DFT results

ScZrGa4 in Imm2, (010) surface, 6.6-Å-thick slab by rev-vdW-DF2 (remark: doubtful: it includes the strain energy of another functional's geometry) → surface energy σ 1.65 J m⁻²
LaTlSeTe in R3m, (11-20) surface, 4.5-Å-thick slab by HSE12s+SOC (remark: doubtful: it includes the strain energy of another functional's geometry) → surface energy σ 0.38 J m⁻²
AgSbS2 in P4mm, (100) surface, 11.0 Å film by HSE (remark: doubtful: it includes the strain energy of another functional's geometry) → surface energy σ 0.00 J m⁻²
Ta2Au in Fmmm, (100) surface, 9.1-Å-thick slab by HSEsol (remark: doubtful: it includes the strain energy of another functional's geometry) → surface energy σ 2.70 J m⁻²